First-principles data

1. reduced-density amorphous InGaZnO4 (ρ = 5.24 g cm⁻³), O atom (bonded to 3 In and 1 Zn; 3.41 Å from the defect) at an O vacancy (charge 0; the missing O was bonded to 1 In, 1 Ga and 1 Zn; nearest metals Ga at 1.4 Å, Zn at 1.8 Å, In at 2.2 Å, Zn at 3.0 Å and In at 3.5 Å): LAK on r2SCAN geometries (remark: such values missed their lab check; a learned potential made the glass) ¹⁷O C_Q 3.44 MHz